DFT results

Within r2SCAN, an O atom (bonded to 1 Ga and 3 Zn; 3.40 Å from the defect) at interstitial H (charge -1; as H on metal; nearest metals Zn at 1.6 Å, In at 2.0 Å, Zn at 3.0 Å, Ga at 3.1 Å and Zn at 3.2 Å) in In-Ga-Zn oxide (amorphous, 5:1:6 metal atomic ratio) (remark: not checked against measurements; a learned potential made the glass; usually not the lowest form at this charge; without the cell's charged background, about 0.2 eV higher per unit of positive charge; with the core hole its sign may differ) is found to have an initial-state ΔBE(O 1s) vs. the O mean in the defect-free film of 0.20 eV and a defect-induced initial-state shift in the O 1s binding energy of the same atom of -0.08 eV.
interstitial Cl in amorphous InGaZnO4 (cooling rate of 270 × 10¹² K/s) (position occupied in the -1 charge state by chloride, with In–Cl bond distances of 2.48 and 2.90 Å, εF at the CBM, Cl chemical potential taken from ½Cl2) was studied in DD-PBE0 (remark: a learned potential made the glass; not checked against measurements; one site in one model), where its defect formation energy, q = -1 equals -2.10 eV.
Within ωB97M-V/SMD//B3LYP-D4, the transformation of Hf(OH)3(OHfF(OH)2) into HfF(OH)2(OOH) and Hf(OH)4 by reaction with H2O2 under aqueous conditions (undissociated solutes at 1 mol L⁻¹ in pure water, no explicit solvent molecules) (remark: checked against only a few measurements) is found to have a change in Gibbs energy on reaction at 25 °C of 3.7 kJ/mol and a reaction energy (electronic, no ZPE or thermal corrections) of 18.0 kJ/mol.
tetragonal (P42/nmc) Hf0.5Zr0.5O2 with Ti on 6.25% of the cation sites (clamped to the polar phase's (111) plane at -3% biaxial strain, in its own lowest orientation, one quasi-random Hf15Zr15Ti2O64 cell) was studied in LDA (remark: not checked against measurements; the tetragonal cell is distorted, and is tetragonal only on average), where its short lattice constant of the pseudocubic cell equals 5.056 Å, its middle pseudocubic lattice parameter equals 5.062 Å and its longest edge of the pseudocubic cell equals 5.184 Å.